First-principles data

A metal with a share of the trapped electrons at an O vacancy holding one H (charge -1; with two electrons trapped on metals) in a-InGaZnO4 (cooling rate 270 K/ps) was studied in r2SCAN ΔSCF (remark: not checked against measurements; a learned potential made the glass; most sites may ionize in a larger cell; some sites include a lasting rearrangement of the glass; most sites are probably less stable than at charge +1), where its scatter (1σ) of the core-level Ga 2p binding-energy shift (over 4 sites where that is Ga) equals 0.14 eV.

The nearest metal to an H on metal at an O vacancy holding one H (charge -1; with two electrons trapped on metals) in amorphous gallium zinc oxide with an atomic Ga:Zn ratio of 5:1 was studied in HSE06 ΔSCF on r2SCAN geometries (remark: not checked against measurements; a learned potential made the glass; most sites are probably less stable than at charge +1), where its scatter (1σ) of the core-level Ga 2p binding-energy shift (over 4 sites where that is Ga) equals 0.24 eV.

Within HSE06 ΔSCF on r2SCAN geometries, the metal atom (of those within 4 Å) whose 1s level changes most at interstitial H (charge +1) in amorphous indium gallium oxide with an atomic In:Ga ratio of 3:1 (remark: not checked against measurements; a learned potential made the glass; some sites aren't minima in HSE06; some sites include a lasting rearrangement of the glass) is found to have a scatter (1σ) of the core-level Ga 2p binding-energy shift (over 4 sites where that is Ga) of 0.18 eV.